Simulation summary

When the jump of one solute Hf atom into a neighboring Ta vacancy in Ta (Im-3m) (2.86 Å jump with fractional vector 0.5, 0.5, 0.5) is calculated with RPBE + a wind-force scattering model (remark: the same calculation in r2SCAN missed its lab check; its sign is often wrong in transition metals), the electromigration wind-force coefficient K, Z*_wind × ρ, with j parallel to the jump vector (negative = force in the direction of electron flow) is 66 uOhm cm. When the jump of one host Al atom into a neighboring Al vacancy in Al6Re (Cmcm) (2.51 Å jump with fractional vector 0, -0.26, -0.2, from the 8f Al site to an equivalent one) is calculated with LAK + a wind-force scattering model (remark: the same calculation in r2SCAN missed its lab check; the calculated sign isn't robust; its sign is often wrong in transition metals), the electromigration wind-force coefficient K, Z*_wind × ρ, with j parallel to the jump vector (negative = force in the direction of electron flow) is -8 uOhm cm. We ran r2SCAN + a wind-force scattering model on the jump of one host Pt atom into a neighboring Pt vacancy in tetragonal Pt₂Si (I4/mmm, no. 139) (2.79 Å jump with fractional vector -0.5, 0.5, 0) (remark: this method missed its lab check; the scattering model may not suit this case; its sign is often wrong in transition metals; the jump passes through an intermediate minimum) and found that its electromigration wind-force coefficient K, Z*_wind × ρ, with j parallel to the jump vector (negative = force in the direction of electron flow) is -120 uOhm cm. We ran RPBE + a wind-force scattering model on the jump of one solute Sn atom into a neighboring Rh vacancy in cubic Rh (Fm3̄m, no. 225) (2.69 Å jump with fractional vector 0, 0.5, 0.5) (remark: the same calculation in r2SCAN missed its lab check; its sign is often wrong in transition metals) and found that its electromigration wind-force coefficient K, Z*_wind × ρ, with j parallel to the jump vector (negative = force in the direction of electron flow) is 67 uOhm cm. We ran PBEsol + a wind-force scattering model on the jump of one solute Rh atom into a neighboring Ir vacancy in cubic Ir (Fm3̄m, no. 225) (2.72 Å jump with fractional vector 0, 0.5, 0.5) (remark: the same calculation in r2SCAN missed its lab check; the calculated sign isn't robust; its sign is often wrong in transition metals) and found that its electromigration wind-force coefficient K, Z*_wind × ρ, with j parallel to the jump vector (negative = force in the direction of electron flow) is -2 uOhm cm. We ran RPBE + a wind-force scattering model on the jump of one solute Si atom into a neighboring Mo vacancy in cubic Mo (Im3̄m, no. 229) (2.73 Å jump with fractional vector 0.5, 0.5, 0.5) (remark: the same calculation in r2SCAN missed its lab check; its sign is often wrong in transition metals) and found that its electromigration wind-force coefficient K, Z*_wind × ρ, with j parallel to the jump vector (negative = force in the direction of electron flow) is 72 uOhm cm. We ran PBEsol + a wind-force scattering model on the jump of one host Al atom into a neighboring Al vacancy in cubic Al (Fm3̄m, no. 225) (2.83 Å jump with fractional vector 0, 0.5, 0.5) (remark: the same calculation in r2SCAN missed its lab check) and found that its electromigration wind-force coefficient K, Z*_wind × ρ, with j parallel to the jump vector (negative = force in the direction of electron flow) is -84 uOhm cm. When the jump of one host Al atom into a neighboring Al vacancy in Al3Nb (I4/mmm) (2.88 Å jump with fractional vector -0.5, 0, -0.25, from the 2b Al site to the 4d Al site, D022 structure) is calculated with r2SCAN + a wind-force scattering model (remark: this method missed its lab check; the scattering model may not suit this case; may be far off, as the crystal has few carriers; the calculated sign isn't robust; its sign is often wrong in transition metals), the electromigration wind-force coefficient K, Z*_wind × ρ, with j parallel to the jump vector (negative = force in the direction of electron flow) is -29 uOhm cm, the product of resistivity and wind effective charge number, K, current along the c axis (negative if the atom is pushed with the electrons) is -17 uOhm cm and the K (Z_wind × ρ, electron wind), j ⊥ c, negative in the direction of electron flow is -45 uOhm cm. When the jump of one host Mo atom into a neighboring Mo vacancy in tetragonal Mo₅Si₃ (I4/mcm, no. 140) (2.86 Å jump with fractional vector 0, 0.15, -0.5, from the 16k Mo site to an equivalent one) is calculated with RPBE + a wind-force scattering model (remark: the same calculation in r2SCAN missed its lab check; its sign is often wrong in transition metals), the electromigration wind-force coefficient K, Z*_wind × ρ, with j parallel to the jump vector (negative = force in the direction of electron flow) is -240 uOhm cm. When the jump of one solute Ge atom into a neighboring Ru vacancy in Ru (P63/mmc) (2.64 Å jump with fractional vector 0.33, 0.67, 0.5) is calculated with LAK + a wind-force scattering model (remark: the same calculation in r2SCAN missed its lab check; its sign is often wrong in transition metals), the electromigration wind-force coefficient K, Z*_wind × ρ, with j parallel to the jump vector (negative = force in the direction of electron flow) is 85 uOhm cm. When the jump of one host Ni atom into a neighboring Ni vacancy in trigonal Al₃Ni₂ (P3̄m1, no. 164) (4.01 Å jump with fractional vector 1, 1, 0) is calculated with PBEsol + a wind-force scattering model (remark: the same calculation in r2SCAN missed its lab check; its sign is often wrong in transition metals; the jump passes through an intermediate minimum), the electromigration wind-force coefficient K, Z*_wind × ρ, with j parallel to the jump vector (negative = force in the direction of electron flow) is -327 uOhm cm. When the jump of one host Si atom into a neighboring Si vacancy in ZrSi2 (Cmcm) (2.39 Å jump with fractional vector 0, -0.1, -0.5, from the 4c Si site whose nearest neighbor is Si at 2.39 Å to an equivalent one) is calculated with PBEsol + a wind-force scattering model (remark: the same calculation in r2SCAN missed its lab check; the calculated sign isn't robust; its sign is often wrong in transition metals), the electromigration wind-force coefficient K, Z*_wind × ρ, with j parallel to the jump vector (negative = force in the direction of electron flow) is -22 uOhm cm.